CF(ads) → C(ads) + F(ads) on Rh(111)
functional: optB88-vdW//rev-vdW-DF2
remark: the same calculation in rev-vdW-DF2 missed its lab check
forward activation barrier from the adsorbed reactant: 1.47 eV